PtAg4Cu3 in Pmmm by r²SCAN+SOC (remark: doubtful: it includes the strain energy of another functional's geometry) → formation energy 0.08 eV atom⁻¹
CaLaY2In8 in R3m by DFT (PBEsol) → formation energy -0.43 eV atom⁻¹
Co4Mn3Ti in Im-3m by DFT (PBEsol) → formation energy -0.12 eV atom⁻¹
IrCo2Al in P4/mmm by DFT (r2SCAN) → formation energy -0.08 eV atom⁻¹
Pb3MgS2Se2 in R3m by DFT (PBEsol) → formation energy -0.72 eV atom⁻¹
NiV2TiSi2 in R-3m by DFT (PBEsol) → formation energy -0.05 eV atom⁻¹
Pt3TeS5 in Cm, nanosheet, 1L by rVV10 → formation energy -0.31 eV atom⁻¹
Sr3Li2AuSn3 in R32 by hybrid DFT (HSE06) → formation energy -0.61 eV atom⁻¹